Calculated properties

| Crystal | Symmetry | System | Method | Remark | Result | measured |
|---|---|---|---|---|---|---|
| BaMg$_2$F$_6$ | P4/mmm | - | DFT-r2SCAN | - | mass per unit volume 3.84 g/cm^3; energy above the convex hull of competing phases 44 meV/atom; cohesive energy 5.11 eV atom⁻¹ | - |
| SiO$_2$ | I$\bar{4}$2d | (100) slab | DFT-r2SCAN | may be polar | specific surface energy 3.25 J/m^2 | SiO2 (amorphous): mean surface energy 0.26 J/m² (296 K, total surface energy, anhydrous, heat of solution) |
| AgSn$_2$As$_3$ | Cc | - | r2SCAN+rVV10 | - | shear modulus of elasticity 23 GPa; Young modulus 60 GPa | - |
| Hf2CS MAX phase | P63/mmc | - | DFT-r2SCAN | - | shear modulus of elasticity 130 GPa; Young modulus 316 GPa | - |